DFT results

- fragmentation of a free WCl molecule into atomic tungsten and the Cl⁻ anion upon electron capture: ωB97M-V//ωB97X-D3(BJ) (remark: not checked against measurements; a ground state's spin is unsure) thermochemical onset at 0 K 0.70 eV
- reaction Os(OH)3(g) + e⁻ → Os(OH)2(g) + OH⁺(g) + 2e⁻: ωB97M-V//ωB97X-D3(BJ) (remark: not checked against measurements; includes a large, rough spin-orbit shift; a ground state's spin is unsure) thermochemical onset at 0 K 16.38 eV
- gas-phase dissociative electron attachment e⁻ + Ge(OH)(dmamp) → Ge(dmamp) + OH⁻, dmamp: 1-dimethylamino-2-methyl-2-propoxo: B2GP-PLYP-D3(BJ)//ωB97X-D3(BJ) (remark: not checked against measurements) thermochemical onset at 0 K 2.71 eV
- gas-phase dissociative electron attachment e⁻ + SiEtF3 → SiF3 + C2H5⁻: ωB97M-V//ωB97X-D3(BJ) (remark: not checked against measurements) thermochemical onset at 0 K 4.48 eV
- gas-phase ion-pair formation e⁻ + SbMe2(SMe) → SbMe2⁺ + SMe⁻ + e⁻: r2SCAN-D4//ωB97X-D3(BJ) (remark: not checked against measurements) thermochemical onset at 0 K 8.36 eV
- gas-phase dissociative electron attachment e⁻ + SeMe(SMe) → Se(SMe)⁻ + CH3: CCSD(T)//ωB97X-D3(BJ) (remark: not checked against measurements) thermochemical onset at 0 K 0.42 eV
- the gas-phase ion-pair formation e⁻ + AlCl2(OtBu) → AlCl2⁻ + OtBu⁺ (rearranged) + e⁻: B2GP-PLYP-D3(BJ)//ωB97X-D3(BJ) (remark: not checked against measurements) thermochemical onset at 0 K 8.56 eV
- the gas-phase dissociative electron attachment e⁻ + RuMe(CO)2 → RuMe(CO)⁻ + CO: ωB97M-V//ωB97X-D3(BJ) (remark: not checked against measurements; a ground state's spin is unsure) thermochemical onset at 0 K 0.42 eV
- gas-phase dissociative ionization e⁻ + Mo(iPr)Cl5 → Mo(iPr)Cl4⁺ (rearranged) + Cl + 2 e⁻: r2SCAN-D4//ωB97X-D3(BJ) (remark: not checked against measurements) thermochemical onset at 0 K 9.35 eV
- gas-phase dissociative ionization e⁻ + TeMe(CF3) → Te(CF3) + CH3⁺ + 2 e⁻: PBE0-D3(BJ)//ωB97X-D3(BJ) (remark: not checked against measurements) thermochemical onset at 0 K 12.32 eV
- gas-phase dissociative ionization e⁻ + iPrOH → OiPr⁺ (rearranged) + H + 2 e⁻, parent molecule: isopropanol: B2GP-PLYP-D3(BJ)//ωB97X-D3(BJ) (remark: this method's mean absolute error is over its lab check's limit) thermochemical onset at 0 K 9.99 eV
- gas-phase dissociative ionization e⁻ + AlMe(NCO) → Al(NCO) + CH3⁺ + 2 e⁻: ωB97M-V//ωB97X-D3(BJ) (remark: not checked against measurements) thermochemical onset at 0 K 11.12 eV
- F⁻ formation from gaseous GaHF by electron-induced ion-pair dissociation, leaving GaH⁺: ωB97M-V//ωB97X-D3(BJ) (remark: not checked against measurements) thermochemical onset at 0 K 9.07 eV
- gas-phase ion-pair formation e⁻ + SnMe3Et → SnMe2Et⁺ + CH3⁻ + e⁻: r2SCAN-D4//ωB97X-D3(BJ) (remark: not checked against measurements) thermochemical onset at 0 K 9.14 eV
- gas-phase electron–SiHF2Cl collision process yielding the SiHF2⁺ fragment ion, a neutral Cl atom and 2 free electrons: r2SCAN-D4//ωB97X-D3(BJ) (remark: not checked against measurements) thermochemical onset at 0 K 13.45 eV
- the gas-phase dissociative electron attachment e⁻ + SiH3(NCO) → SiH2(NCO) + H⁻: r2SCAN-D4//ωB97X-D3(BJ) (remark: not checked against measurements) thermochemical onset at 0 K 3.02 eV